We ran HSE06 hybrid DFT on Si on Hf's site next to a vacancy of Hf in HfSiO4 (space group I41/amd) (in its lowest form at each charge) (remark: the supercell may bias an open shell's anisotropy; not checked against measurements) and found that its gradient of formation energy against tensile biaxial strain, (001) plane, charge -1, p-type limit (E$_F$ at VBM) is -11 meV/%, its minimum ∂E$_{form}$/∂ε over orientations, uniaxial tension along [100] with lateral relaxation, charge state -1, Fermi level at E$_v$ is -49 meV/% and its upper limit over orientations of the formation energy vs. tensile strain slope, uniaxial stress along [100], charge -1, Fermi energy at the valence band edge is 39 meV/%.
We ran PBE0-D3(BJ)//ωB97X-D3(BJ) on the reactant complex of the gas-phase oxidative addition Rh(EtCp)(CO) + HBr → RhH(EtCp)Br(CO) (singlet) (remark: not checked against measurements) and found that its H$_{rel}$ (298 K, separated reactants as zero) is -77.4 kJ mol⁻¹.
When a regular As-As bond with added 2 H near the interface of Al2O3 on As-terminated In0.5Ga0.5As(001) (1.2 Å into the In0.5Ga0.5As from interface 2, the lower As-terminated (001) face of In0.5Ga0.5As against Al2O3) is calculated with r2SCAN meta-GGA (remark: one site in one model; a lower state of another sort isn't counted; not checked against measurements), the total binding energy with respect to 2 isolated H atoms (positive = stable), with the charge state held at 0 is 5.19 eV, the binding energy of 2 H atoms with respect to free atoms, positive for bound, Fermi level at the In$_{0.5}$Ga$_{0.5}$As valence-band edge is 5.19 eV, the E$_b$(2 H), free-atom reference, positive if bound, E$_F$ = E$_{VBM}$ + E$_g$/2 of In$_{0.5}$Ga$_{0.5}$As is 5.19 eV and the binding energy relative to 2 free H atoms (positive if bound), Fermi level at the CBM of In$_{0.5}$Ga$_{0.5}$As is 5.19 eV.
When one Mg atom on free-standing monolayer 1H-MoTe2 with two Te vacancies, one in each face and as close as they can be is calculated with RPBE on r2SCAN+rVV10 geometries (remark: not checked against measurements; may not be converged; assumes that the spin changes freely; leaving the opening costs more), the barrier to cross the sheet from its landing position is 0.85 eV.
We ran transition-state theory on r2SCAN+rVV10 on the Co monomer at an A step (square microfacet) on Au(111) (remark: this method missed its lab check on barriers; the prefactor is assumed, and may be tenfold off) and found that its step-edge exchange rate per path for adatom descent at 25 °C is 7.5e+10 s⁻¹.
When 2H-MoS2 (P63/mmc) with Re on 3.12% of the Mo sites (5.8×10²⁰ cm⁻³) (bulk layered crystal, periodic array of neutral dopants, at the undoped r2SCAN+rVV10 lattice, no spin-orbit coupling) is calculated with TASK on r2SCAN+rVV10 geometries (remark: not checked against measurements), the energy of the conduction valley at K relative to the valley between Γ and K (undoped host) is -0.072 eV and the change on doping in the energy of the conduction valley at K relative to the valley between Γ and K is -0.017 eV.
When Sb on Zr's site in monoclinic ZrO2 (space group P21/c) (net spin 0 μB at charge +1 and 1 μB at charge 0) is calculated with HSE06 hybrid DFT (remark: one charge is never the lowest (negative U); such energies were too low in their lab check), the vertical emission energy for recombination of a conduction band electron with the defect in charge state +1 is 0.33 eV and the vertical photoionization energy for electron emission from charge state 0 is 3.21 eV.
When anatase TiO2 with 1 Bi for Ti and 1 F for O in 16 formula units (lowest arrangement found, stress-free, space group P1) is calculated with r2SCAN+rVV10 (remark: not checked against measurements), the mean bond distance around Ti is 1.942 Å, the effective coordination number of Ti is 5.8, the mean bond distance around Bi is 2.261 Å and the effective coordination number of Bi is 5.8.
We ran HSE06 on r2SCAN geometries on an O atom (bonded to 2 In and 2 Zn; 3.02 Å from the defect) at an O vacancy with one H 4.2 Å away (charge +1; as H on metal; the missing O was bonded to 3 In and 1 Zn; the metals nearest to the vacant site are In at 2.0 Å, In at 2.3 Å, In at 2.5 Å, Zn at 2.6 Å and Zn at 2.6 Å) in amorphous ternary oxide containing indium and zinc in a mole ratio of 1 to 1 (remark: such values missed their lab check; a learned potential made the glass) and found that its nuclear quadrupole coupling constant C_Q of ¹⁷O is -2.20 MHz.
We ran HSE06 hybrid DFT on the near-interface C_Si centre for SiO$_2$ on the polar faces of 4H-SiC, interface model 3 (3.8 Å deep in 4H-SiC from interface 2, SiO$_2$ on the (000$\bar{1}$) C face, 4-fold C-coordinated site) (remark: one site in one model) and found that its total spin magnetic moment (q = 0) is 0.00 μ_B, its C–C bond length, the shortest bond of the C atom, in charge state 0 is 1.653 Å and its IAO partial charge on C (charge state 0) is 0.09 e.
When an interfacial O-vacancy–NH complex at the orthorhombic Hf$_{0.5}$Zr$_{0.5}$O$_2$(100)/amorphous SiO$_2$ interface (offset 0.3 Å from interface no. 1 toward the interior of the orthorhombic Hf$_{0.5}$Zr$_{0.5}$O$_2$) is calculated with HISS (remark: one site in one model; not checked against measurements), the passivation reaction energy (negative if exothermic) exchanging atoms with N2 molecules and H2 molecules (Fermi level at mid-gap of orthorhombic Hf0.5Zr0.5O2) is -0.56 eV and the passivation reaction energy (negative if exothermic) from NH3, releasing H2 (Fermi level at mid-gap of orthorhombic Hf0.5Zr0.5O2) is 0.67 eV.
We ran RPBE on rescaled r2SCAN geometries on cleavage fracture on (111) planes in ZrN (zirconium(III) nitride) (space group Fm$\bar{3}$m, No. 225) (stepped fracture surface, in-plane cell vectors of 6.49 and 6.49 Å at 60° to each other) (remark: not checked against measurements) and found that its Griffith work of fracture after relaxation (both fracture surfaces together, lowest-energy structure identified by r2SCAN) is 4.20 J/m^2.
When atomic H adsorbed on Ru/Si-terminated CsCl-type RuSi(110) precovered with 6.2 P per nm² (cell cross-section 0.97 nm^2) is calculated with rev-vdW-DF2, the net adsorbate charge (Bader partitioning of the electron density) is -0.13 e, the Δφ on adsorption is -0.05 eV and the harmonic ν$_{max}$ of the adsorbate is 1868 1/cm.
When solid Ba(C11H21N2)2 (C11H21N2 has SMILES CC(=CC(C)=NC(C)C)[N-]C(C)C) (hypothetical molecular crystal built by substitution into the Sr analogue's structure, C2/c, 2 f.u. per primitive cell) is calculated with rev-vdW-DF2 (remark: this method missed its lab check on differences between like compounds), the ZPE(gas) − ZPE(crystal) is -2.9 kJ mol⁻¹.
When a defect pair of substitutional barium on the hafnium site and a vacant oxygen site in monoclinic hafnium(IV) oxide (charge -1, spin 1/2, on the O site with 3 Hf at a mean 2.08 Å, about C1 symmetry, nucleus: O with 4 Hf at 2.07 to 2.25 Å, 5.52 Å from the atom with the most spin) is calculated with PBEsol on HSE06 geometries, the a$_{iso}$(¹⁷O) is -8.26 MHz, the electron–nuclear dipolar coupling constant T for ¹⁷O (A∥ = A$_{iso}$ + 2T) is -1.45 MHz and the spin-up minus spin-down electron count in the atom's Voronoi cell is 0.011 electrons.
We ran r2SCAN on HSE06 geometries on Au on Si's site next to interstitial Cr in diamond cubic Si (space group Fd-3m) (charge 0, spin 3/2, about C3v symmetry, nucleus: Si with 3 Si at 2.35 to 2.36 Å, 1 Au at 2.50 Å and 1 Cr at 2.69 Å, 2.69 Å from the atom with the most spin, mean of 3 alike) (remark: may be spin-contaminated; sensitive to the k-mesh) and found that its spin-up minus spin-down electron count in the atom's Voronoi cell is -0.118 electrons.
We ran PBEsol on r2SCAN geometries on dissolved Pt in RhSi (space group Pnma) (rich limits set by the pure elements or spontaneous vacancies, ignoring other compounds) (remark: the same calculation in r2SCAN missed its lab check) and found that its equilibrium activation energy Q for diffusion via Rh vacancies in the Rh-rich limit, measured from its lowest-energy site is 5.72 eV and its equilibrium E$_a$ for Rh-vacancy-assisted diffusion from the ground-state site, Si-rich is 3.95 eV.
When an ordered monolayer of the amine C10H6F17N (R-NH2 → RNH2*, R = 1H,1H,2H,2H-perfluorodecyl) on Ta-terminated (0001) face of θ-TaN is calculated with r2SCAN+rVV10 on rev-vdW-DF2 geometries (remark: this kind of calculation missed its lab check), the molecular areal density of lowest energy per molecule (candidates 2.69, 3.36 and 3.84) is 3.36 molecules/nm².
When magnesium diffusion by exchange with a vacancy in ScAl (space group Pm$\bar{3}$m, No. 221) (replacing aluminum, with an aluminum-site vacancy as its partner) is calculated with PBEsol on r2SCAN geometries (remark: not checked against measurements), the solute–vacancy binding energy (positive = attractive) is 0.00 eV.
We ran r2SCAN+rVV10 on t-Hf$_{0.5}$Zr$_{0.5}$O$_2$ (space group P42/nmc) co-doped with 6.25% Gd and 3.12% Si on cation sites plus 1.56% compensating V_O per O site (stress-free, Zr$_{15}$Hf$_{14}$Gd$_2$SiO$_{63}$ SQS supercell, one configuration) and found that its Z*(Gd), mean is 4.05 e, its Z*(Hf), mean is 5.28 e, its Z*(Zr), mean is 5.33 e, its Z*(Si), mean is 3.77 e and its Z*(O), mean is -2.63 e.
We ran HSE06 on r2SCAN geometries on Mg-doped 3C-SiC (F-43m) with 6.25% of the C sites substituted (3.0×10²¹ cm⁻³) (periodic impurity array (q = 0), undoped r2SCAN latt. params., site sym. 3m, w/o SOC) (remark: not checked against measurements; another form is close in energy, and other methods may prefer it) and found that its band velocity relative to the undoped band's, corrected for the dopant array's band folding, valence band, at the level one hole per dopant would reach is 0.99, its percentage of spectral weight left in the unfolded valence band at the level reached if each dopant contributed one hole is 57 %, its share of the band on Mg in the valence band at the level that one hole per dopant would reach is 0.4 % and its undoped-host share of the valence band on the replaced atom at the Fermi level for one hole per dopant is 4.5 %.
When a C atom (bonded to N and 3 C; one of 2 alike) of intact adsorbed SiH2(NHtBu)2 on bare MgO (100) substrate (adsorption density 0.71 nm⁻²) is calculated with r2SCAN ΔSCF on r2SCAN+rVV10 geometries (remark: not checked against measurements), the core-level C 1s binding-energy shift (relative to C bonded to N and 3 C in gaseous SiH2(NHtBu)2) is -0.84 eV, the initial-state part of the C 1s shift (relative to C bonded to N and 3 C in gaseous SiH2(NHtBu)2) is 0.01 eV and the final-state (screening) part of the C 1s shift (relative to C bonded to N and 3 C in gaseous SiH2(NHtBu)2) is -0.85 eV.
We ran r2SCAN meta-GGA on AlAs (aluminium arsenide) (space group F$\bar{4}$3m, No. 216) (hydrostatic tensile loading) and found that its dilatation (V − V$_0$)/V$_0$ at mean linear strain ε$_m$ = 12% is 40.5 %, its dilatation (V − V$_0$)/V$_0$ at mean linear strain ε$_m$ = 14% is 48.2 %, its dilatation (V − V$_0$)/V$_0$ at mean linear strain ε$_m$ = 16% is 56.1 %, its dilatation (V − V$_0$)/V$_0$ at mean linear strain ε$_m$ = 18% is 64.3 % and its dilatation (V − V$_0$)/V$_0$ at mean linear strain ε$_m$ = 20% is 72.8 %.
When a freestanding Hf$_{0.5}$Zr$_{0.5}$O$_2$ membrane with (100) faces and 6 cation layers, derived from the polar oIII polymorph (Pca2_1) (polarization along c, layer-ordered Hf/Zr, 1×2 surface cell, clean faces, 2 Nd on Hf sites and 1 O vacancy per 51 Å², dopants in the surface cation layer on the side whose vacuum level was lower in the undoped film) is calculated with r2SCAN+rVV10 (remark: this method missed its lab check; the doped film is only metastable; the doped film is only metastable with the dopants in the middle), the E$_{seg}$, energy with the dopants at the segregated site minus that with them at the film center is -0.952 eV per Nd.
When S on O's site next to Sn on Si's site in alpha-quartz SiO2 (space group P3221) (in its lowest form at each charge) is calculated with DD-r2SCAN (remark: the supercell may bias an open shell's anisotropy; not checked against measurements), the algebraically smallest eigenvalue of P$_{ij}$, the elastic dipole tensor, in the -1 charge state with E$_F$ at the valence-band edge (positive if the crystal expands) is 6.6 eV, the intermediate principal value of the force dipole tensor (elastic dipole, positive for dilation of the crystal) in the -1 charge state, E$_F$ at the valence band top is 12.9 eV and the largest eigenvalue of the defect force-dipole tensor at charge -1, with the Fermi level at the valence band edge (positive when the defect expands the lattice) is 15.8 eV.
We ran r2SCAN on r2SCAN+rVV10 geometries on an O atom (in ClMoO2; bonded to Mo; one of 2 alike) of the adsorbed product of the step S-H* + MoO2Cl2 → S-MoO2Cl* + HCl on Ge(100)-(2×1), with one SH and one H on each dimer, and every SH on the same side of the row (coverage 0.78 per nm²) (remark: the product may have lower forms; less sure, as electrons probably drifted into a level that the hole pulls down) and found that its q$_{Bader}$(O) with the core hole (hole charge included) is -0.61 e and its increase in the adsorbate's Bader electron population with the core hole (an overestimate of the charge transfer) is 0.52.
When the reaction 1/2 Br2(g) → Br(surface) on initially bare Ag(111), after adsorbing 4.6 Br per nm² (0.86 nm² cell) is calculated with r2SCAN+rVV10 (remark: this method missed its lab check), the mean energy change of the reaction on going from zero to this coverage is -1.97 eV and the coverage-averaged reaction energy, 3.5 nm⁻² → this coverage is -1.99 eV.
We ran HSE06 hybrid DFT on O-site F in amorphous Ga-Zn mixed oxide ([Ga]:[Zn] = 1:2) (site-averaged (n = 3), host O bonded to 2 Ga and 1 Zn before substitution) (remark: a learned potential made the glass; not checked against measurements) and found that its O vacancy filling energy relative to ½F$_2$ (q = 0 empty, q = +1 filled, E$_F$ at the CBM, negative if exothermic) is -4.05 eV and its O vacancy filling energy relative to ½F$_2$ (q = +2 empty, q = +1 filled, E$_F$ at the CBM, negative if exothermic) is -5.17 eV.
We ran HISS on an O monovacancy near the interface of Al$_2$O$_3$-capped, Ga-terminated GaAs(001) (0.1 Å into the amorphous Al2O3 from interface 2, the lower cation-terminated (001) face of GaAs against Al2O3, at a site bonded to 1 Al + 2 Ga, Fermi level at the VBM of GaAs, against O2 molecules) (remark: one site in one model; not checked against measurements) and found that its E$_{form}$(q = +1) is 4.48 eV, its E$_{form}$(q = 0) is 4.36 eV, its E$_{form}$(q = -1) is 6.43 eV and its E$_{form}$(q = -2) is 8.25 eV.
We ran HISS on an O vacancy with added NH near the interface of amorphous SiO$_2$ on β-Ga$_2$O$_3$($\bar{2}$01) (1.0 Å into β-Ga$_2$O$_3$ from interface 1) (remark: one site in one model; shallow levels aren't counted; the passivant doesn't stay bonded at the defect) and found that its stable charge state at E$_F$ = VBM of β-Ga$_2$O$_3$ is 1 e and its thermodynamically stable charge state with Fermi level at the conduction band edge of β-Ga$_2$O$_3$ is 0.00 e.
We ran r2SCAN-D4//ωB97X-D3(BJ) on electron-attachment-induced CO loss from gas-phase LaCl$_3$(CO) giving LaCl$_3$⁻ (remark: not checked against measurements) and found that its reaction threshold energy from thermochemistry at 0 K is -1.01 eV.
We ran HSE06 ΔSCF on r2SCAN+rVV10 geometries on a surface O atom (bonded to 3 Ti, and to Hf of the adsorbate; 0.8 Å below the adsorbate-free surface's top heavy atom) beside intact adsorbed HfCl4 on bare anatase TiO2(101) (coverage 0.86 per nm²) (remark: its lab check passed, but had no case like this) and found that its O 1s core-level binding energy (CLBE, from the surface's pre-adsorption vacuum level, aligned to one measured peak) is 535.77 eV and its O 1s binding energy shift relative to the substrate peak is 0.12 eV.